Relaxed structures from a DFT study of the gas-phase protolysis In(CH3O)F2 + CH3OH → In(CH3O)2F + HF

They can include metastable forms and fragments. Learned potentials proposed many of the starting structures.

The reactants' complex (2 C, 2 F, 7 H, 1 In and 2 O atoms, singlet), relaxed in ωB97X-D3(BJ):
14
pbc="F F F"
In -0.642 0.887 0.023
C -2.348 -1.223 1.106
H -2.577 -0.615 2
H -1.5 -1.889 1.356
H -3.224 -1.86 0.898
O -2.093 -0.432 -0.042
F 0.098 1.464 1.758
F -0.327 2.135 -1.442
C 2.211 0.271 -1.313
H 1.705 -0.157 -2.186
H 2.292 1.36 -1.441
H 3.204 -0.189 -1.199
O 1.397 -0.051 -0.163
H 1.805 0.297 0.646
